First-principles data

According to GGA-PBE, the (11-20) surface plane of O3-LiMoO2 (film thickness 4.1 Å) has a calculated band gap of 0.00 eV.
According to GGA-PBE, the (110) surface plane of B2 AuZn (Pm-3m) (film thickness 9.0 Å) has a mean distance to the nearest neighbour of 2.737 Å, a distance between the film's outermost nuclei of 6.821 Å and a shortest distance between two atoms of 2.712 Å.
According to GGA-PBEsol, the (001) surface of NiIrGe (P4/nmm) (18.3 Å film) has a density of states within about 0.2 eV of the Fermi level of 0.855 states/eV per atom.
At the PBE+D3 level, a thin film exposing the (100) face of InGa2P2As (film thickness ~8 Å, plane indexed on the ordered lattice, N replacing the outermost As atoms) shows an ionization energy of 5.19 eV.
According to GGA-PBEsol, HfZr3 (P-6m2) has a density of states within about 0.4 eV of the Fermi level of 1.037 states/eV per atom.
At the HSEsol level, a sheet of ZrSnS4 (C2/m) (1 layer) shows a calculated band gap of 1.01 eV.
According to r²SCAN, the (110) surface plane of indium phosphide (film thickness 22.8 Å) has an ionization energy of 5.39 eV. Experimentally, the (110) surface of InP (F-43m) has an ionisation energy of 5.68 eV (single crystal, (110) face, photoelectric threshold).
According to DFT-LDA, rock-salt cesium fluoride (Fm-3m) has a calculated widest gap near the Fermi level of 5.226 eV and a calculated gap between filled and empty levels of 5.226 eV. In the lab, it shows a band gap of 9.9 eV (rocksalt).
According to GGA-PBE, substitutional antimony on the germanium site in GeSi2N4 (Cc) (1 of 4 replaced) has a net spin moment of the cell of 0.926 μB and a largest spin moment on one atom of 0.164 μB.
According to GGA-PBE, the (010) surface plane of ScVB2 (P21/m) (film thickness 4.6 Å) has a work function of 3.68 eV.
At the PET-OMat-S (machine-learned potential) level, substitutional antimony on the arsenic site in Sr4As2O (I4/mmm) (1 of 10 replaced) shows a substitution energy of 0.16 eV.
At the r²SCAN level, a thin film exposing the (110) face of FeCo (~10 Å thick, outermost Co replaced by Ti) (remark: doubtful) shows a net moment of 1.58 μB/atom.